amorphous In-Ga-Zn oxide (In:Ga:Zn = 1:3:6), Zn atom (bonded to 4 O; 3.71 Å from the defect) at an O vacancy holding one H (charge -1; as H on metal; the missing O was bonded to 1 In, 1 Ga and 2 Zn; nearest metals Zn at 1.6 Å, Zn at 1.8 Å, Ga at 2.2 Å, In at 2.3 Å and Zn at 2.6 Å) by HSE06 on r²SCAN geometries (remark: such values missed their lab check; a learned potential made the glass; it may ionize in a larger cell; metals trap two of the electrons, and in HSE06 such forms are almost never as stable as charge +1) → C_Q(⁶⁷Zn) 22.3 MHz